DFT results

MgAs2 (C2/m, no. 12) by r²SCAN+rVV10 → magnetization M 0.00 μB/atom
BaInAlTe4 (P4/nbm) by r2SCAN → magnetization M 0.00 μB/atom
Sn2Sb2Te4S (P-3m1, no. 164) by r²SCAN+rVV10 → magnetization M 0.00 μB/atom
Pb4SnTeS4 (R3m, no. 160) by r2SCAN → magnetization M 0.00 μB/atom
defect chalcopyrite zinc gallium telluride by r²SCAN+rVV10 → magnetization M 0.00 μB/atom
LaNiSi2 (Cmcm, no. 63) by PBEsol → magnetization M 0.00 μB/atom
CuAlSeS (I212121, no. 24) by r²SCANh → magnetization M 0.00 μB/atom
Cu2GaAlTe4 (I-4, no. 82) by HSEsol → magnetization M 0.00 μB/atom
AgCNO (Cmcm) by rev-vdW-DF2 → magnetization M 0.00 μB/atom
Tl2Ag2HfTe4 (C222, no. 21) by HSE06 → magnetization M 0.00 μB/atom
AuSe2 (P21/c) by HSE06 → magnetization M 0.00 μB/atom
Cu2GaBSe4 (I-4, no. 82) by HSE06 → magnetization M 0.00 μB/atom
Nb2MoB2 (P4/mbm, no. 127) by r2SCAN → magnetization M 0.00 μB/atom
lithium thioindate (Pna21, no. 33) by r2SCAN → magnetization M 0.00 μB/atom
SmZnPO (R-3m, no. 166) by HSE06 (remark: 4f moments left out) → magnetization M 0.00 μB/atom
SrRh2Ge2 (I4/mmm, no. 139) by r2SCAN → magnetization M 0.00 μB/atom
Al4SnO8 (C2/m, no. 12) by r2SCAN → magnetization M 0.00 μB/atom
Cd4Te3Se (I-42m) by r²SCAN+rVV10 → magnetization M 0.00 μB/atom
CdAu2O4 (I41/amd, no. 141) by r²SCAN+U → magnetization M 0.00 μB/atom
Y3ThMn4Si4 (P4mm) by r2SCAN → magnetization M 0.00 μB/atom
CuAl2AsSe2 (I-4m2, no. 119) by HSE06 → magnetization M 0.00 μB/atom
CuAlTeSe (Cc, no. 9) by r²SCAN+rVV10 → magnetization M 0.00 μB/atom
TlHClF (Ima2) by HSE06+D3 → magnetization M 0.00 μB/atom
La3Au3Sb4 (I-43d, no. 220) by r²SCAN+rVV10 → magnetization M 0.00 μB/atom